Calculated properties

Calculations on the complex formed by interstitial H and a La substitutional on Zr in monoclinic ZrO2 (charge -1, spin 1/2, about C1 symmetry, nucleus: Zr with 7 O at 2.14 to 2.23 Å and 1 H at 2.37 Å, with the most spin) with r2SCAN on HSE06 geometries (remark: hardly checked against measurements for such a metal; this charge is never the stable one; much of the isotropic part may be the PAW potential's error; the isotropic part is numerically unsure by about 3 MHz; the orbital term is left out, and may be large; the isotropic part lacks core polarization; in a test radical the isotropic part was over 25% off the all-electron value) yield an isotropic ⁹¹Zr hyperfine coupling a of 51.6 MHz.